At the LDA on r²SCAN+rVV10 geometries level, a free-standing (100) film of 6 cation layers cut from polar orthorhombic (Pca21) Hf0.5Zr0.5O2 (polar axis c, Hf and Zr in alternate planes, at +3% biaxial strain, bare) (remark: not checked against measurements; it may have no barrier to the lower form; only metastable) shows a vacuum level step across the film (positive-polarization side minus negative-polarization side) of -0.43 eV.
According to PBEsol on r²SCAN+rVV10 geometries, a freestanding (111)-oriented ZrO₂ thin film 5 cation layers thick, cut from the ferroelectric orthorhombic Pca2_1 phase (ε_biaxial = -1.5%, bare slab, polar axis ∥ [001]) (remark: not checked against measurements; it may have no barrier to the lower form; only metastable) has a vacuum level step across the film (positive-polarization side minus negative-polarization side) of -1.79 eV.
According to PBEsol on r²SCAN+rVV10 geometries, a freestanding (111)-oriented HfO₂ thin film 4 cation layers thick, cut from the ferroelectric orthorhombic Pca2_1 phase (4 adsorbed H₂O per face in a 45 Å² cell, negative face given 1 H⁺ taken from the positive face, polar direction c) (remark: not checked against measurements; some molecules are loosely bound and turn easily; sensitive to the arrangement of H) has a vacuum level step across the film (positive-polarization side minus negative-polarization side) of 0.80 eV.